Simulation summary

[PBEsol+DMFT] RuI3 (C2/m): highest long-lived on-site d-electron moment in the paramagnetic (PM) phase = 0.636 Bohr magnetons, largest unscreened (instantaneous) d-shell local moment = 1.478 Bohr magnetons, quasiparticle mass renormalization = 1.720
[PBEsol+DMFT] Ni7GeAs2 (I4/mmm): highest long-lived on-site d-electron moment in the paramagnetic (PM) phase = 0.067 Bohr magnetons, largest unscreened (instantaneous) d-shell local moment = 0.996 Bohr magnetons, quasiparticle mass renormalization = 1.354
[PBEsol+DMFT] Fe7Ge (Fm-3m), lattice parameters set to Ni7Ge values: highest long-lived on-site d-electron moment in the paramagnetic (PM) phase = 1.033 Bohr magnetons, largest unscreened (instantaneous) d-shell local moment = 2.033 Bohr magnetons, quasiparticle mass renormalization = 2.529
[PBEsol+DMFT] MnIrCoSn (F-43m): highest long-lived on-site d-electron moment in the paramagnetic (PM) phase = 3.722 Bohr magnetons, largest unscreened (instantaneous) d-shell local moment = 3.852 Bohr magnetons
[PBEsol+DMFT] CuV2Se4 (C2/m): highest long-lived on-site d-electron moment in the paramagnetic (PM) phase = 0.845 Bohr magnetons, largest unscreened (instantaneous) d-shell local moment = 2.013 Bohr magnetons, quasiparticle mass renormalization = 1.766
[PBEsol+DMFT] CsTl2NbS4 (I-42m): highest long-lived on-site d-electron moment in the paramagnetic (PM) phase = 0.048 Bohr magnetons, largest unscreened (instantaneous) d-shell local moment = 1.651 Bohr magnetons
[PBEsol+DMFT] TiNi3Si2 (P-6m2): highest long-lived on-site d-electron moment in the paramagnetic (PM) phase = 0.241 Bohr magnetons, largest unscreened (instantaneous) d-shell local moment = 1.644 Bohr magnetons, quasiparticle mass renormalization = 1.300
[PBEsol+DMFT] Mn2B (I4/mcm), at 8 GPa: highest long-lived on-site d-electron moment in the paramagnetic (PM) phase = 0.299 Bohr magnetons, largest unscreened (instantaneous) d-shell local moment = 1.954 Bohr magnetons, quasiparticle mass renormalization = 1.433
[PBEsol+DMFT] Sn2TiTe2Se4 (C2/m): highest long-lived on-site d-electron moment in the paramagnetic (PM) phase = 0.112 Bohr magnetons, largest unscreened (instantaneous) d-shell local moment = 1.460 Bohr magnetons, quasiparticle mass renormalization = 1.054
[PBEsol+DMFT] MoAu4 (C2/m), under biaxial strain of +2% in the (010) plane, other dimensions fixed: highest long-lived on-site d-electron moment in the paramagnetic (PM) phase = 1.852 Bohr magnetons, largest unscreened (instantaneous) d-shell local moment = 2.555 Bohr magnetons
[PBEsol+DMFT] MnFeCoNi (R3m), +1.5% (0001) biaxial strain: highest long-lived on-site d-electron moment in the paramagnetic (PM) phase = 1.592 Bohr magnetons, largest unscreened (instantaneous) d-shell local moment = 2.446 Bohr magnetons, quasiparticle mass renormalization = 2.641
[PBEsol+DMFT] MgMn2SSe2 (Imm2) (remark: not the ground state): highest long-lived on-site d-electron moment in the paramagnetic (PM) phase = 4.823 Bohr magnetons, largest unscreened (instantaneous) d-shell local moment = 4.841 Bohr magnetons
[PBEsol+DMFT] Co2Ni2Cu3 (Imm2), P = 16 GPa: highest long-lived on-site d-electron moment in the paramagnetic (PM) phase = 1.039 Bohr magnetons, largest unscreened (instantaneous) d-shell local moment = 1.623 Bohr magnetons, quasiparticle mass renormalization = 2.464
[PBEsol+DMFT] InMnVF6 (P312), -3.6% [11-20] uniaxial strain: highest long-lived on-site d-electron moment in the paramagnetic (PM) phase = 4.911 Bohr magnetons, largest unscreened (instantaneous) d-shell local moment = 4.920 Bohr magnetons
[PBEsol+DMFT] MnLi2SiTe4 (I-42m), lattice parameters set to MgLi2SiTe4 values: highest long-lived on-site d-electron moment in the paramagnetic (PM) phase = 4.800 Bohr magnetons, largest unscreened (instantaneous) d-shell local moment = 4.822 Bohr magnetons
[PBEsol+DMFT] MgZrIrCo (P-43m): highest long-lived on-site d-electron moment in the paramagnetic (PM) phase = 0.475 Bohr magnetons, largest unscreened (instantaneous) d-shell local moment = 1.460 Bohr magnetons, quasiparticle mass renormalization = 1.898